Crystal & Symmetry & Theory & Result \\
\hline
NbCrGe & #62 & r2SCAN meta-GGA & mean Nb Bader volume 15.7 Å^3; mean Cr Bader volume 12.2 Å^3; mean Ge Bader volume 18.6 Å^3 \\
Cs3Al2Bi3 & #11 & r²SCAN+rVV10 & mean Cs Bader volume 41.0 Å^3; mean Al Bader volume 14.1 Å^3; mean Bi Bader volume 54.3 Å^3 \\
SrMgCu2Ge2 & #164 & r2SCAN meta-GGA & mean Sr Bader volume 19.7 Å^3; mean Mg Bader volume 5.7 Å^3; mean Cu Bader volume 18.2 Å^3; mean Ge Bader volume 26.1 Å^3 \\
Cs2SCl4 & I4/mmm & r²SCAN+rVV10 & mean Cs Bader volume 37.4 Å^3; mean S Bader volume 23.0 Å^3; mean Cl Bader volume 32.0 Å^3 \\
C16H19CrS2 & #2 & r²SCAN+rVV10 & mean Cr Bader volume 10.4 Å^3; mean C Bader volume 10.0 Å^3; mean H Bader volume 6.6 Å^3; mean S Bader volume 26.4 Å^3 \\
SrZn2InGe & #107 & r2SCAN meta-GGA & mean Sr Bader volume 19.8 Å^3; mean Zn Bader volume 18.6 Å^3; mean In Bader volume 27.3 Å^3; mean Ge Bader volume 26.2 Å^3 \\
CuSn & #63 & r2SCAN meta-GGA & mean Cu Bader volume 14.5 Å^3; mean Sn Bader volume 21.9 Å^3 \\
V5Mn6Al & Immm & r2SCAN meta-GGA & mean V Bader volume 11.7 Å^3; mean Mn Bader volume 15.1 Å^3; mean Al Bader volume 11.2 Å^3 \\
Ag2BiO3 & #52 & r2SCAN meta-GGA & mean Ag Bader volume 19.0 Å^3; mean Bi Bader volume 15.4 Å^3; mean O Bader volume 12.7 Å^3 \\
Co2ZnAl & #123 & r2SCAN meta-GGA & mean Co Bader volume 14.7 Å^3; mean Zn Bader volume 11.2 Å^3; mean Al Bader volume 5.8 Å^3 \\
Ag6CuF12 & #2 & r²SCAN+U & mean Ag Bader volume 16.9 Å^3; mean Cu Bader volume 8.6 Å^3; mean F Bader volume 13.3 Å^3 \\
LaNiSb & #216 & r2SCAN meta-GGA & mean La Bader volume 22.1 Å^3; mean Ni Bader volume 17.1 Å^3; mean Sb Bader volume 32.8 Å^3 \\
RbK2NaBr4 & #63 & r²SCAN+rVV10 & mean Rb Bader volume 31.4 Å^3; mean K Bader volume 21.9 Å^3; mean Na Bader volume 10.1 Å^3; mean Br Bader volume 49.4 Å^3 \\
K2AgVSe4 & #70 & r²SCAN+rVV10 & mean K Bader volume 21.8 Å^3; mean Ag Bader volume 22.7 Å^3; mean V Bader volume 10.6 Å^3; mean Se Bader volume 36.7 Å^3 \\
orthorhombic YMnO3 & - & r²SCAN+U & mean Y Bader volume 12.0 Å^3; mean Mn Bader volume 7.7 Å^3; mean O Bader volume 12.4 Å^3 \\
CaAu2Ge & #63 & r2SCAN meta-GGA & mean Ca Bader volume 13.3 Å^3; mean Au Bader volume 24.9 Å^3; mean Ge Bader volume 17.6 Å^3 \\